Simulation summary

We ran HSE on ZrRhPdAu (Pmmm) (+0.8% uniaxial strain along [010]) and found that its calculated band gap is 0.00 eV. We ran HISS+SOC on VWTa₂ (P4/mmm) and found that its calculated band gap is 0.00 eV. We ran HSE on ZrCu₄Te₄ (I4̄2m) (in the Cu₄TiTe₄ lattice) and found that its calculated band gap is 1.86 eV. When LiHTe (Ama2) is calculated with PBE0, the calculated band gap is 3.72 eV. Experiment gives SnHgAg2S4 (orthorhombic) a band gap of 1.38 eV (298 K). We ran optB88-vdW on SnHgAg₂S₄ (I4̄2m) and found that its calculated band gap is 0.00 eV. We ran r²SCAN+SOC on ZnIrSr₂C (P4/mmm) and found that its calculated band gap is 0.00 eV. When K3RbMg4Bi4 (I4mm) is calculated with HSE, the calculated band gap is 0.93 eV. In the lab, unstrained GaS (P63/mmc) shows a band gap of 2.5 eV. We ran DD-PBE0 on beta-GaS (+3% uniaxial strain parallel to [112̄0]) and found that its calculated band gap is 2.31 eV. We ran r²SCAN on SnAg₅ (P6̄2m) and found that its calculated band gap is 0.00 eV. We ran optB88-vdW on TiGeSi (P4/mmm) and found that its calculated band gap is 0.00 eV. When ScYNiSiO₆ (R3) is calculated with HSE, the calculated band gap is 5.58 eV. When Lu₂C₃N₆ (C2/m) is calculated with B3PW91, the calculated band gap is 3.96 eV.